Ti3HfSi4 (Pm, #6), (001)-plane biaxial strain: +1%; DFT (PBE); density of states N(E) averaged over approximately E_F ± 0.2 eV 0.291 states/eV per atom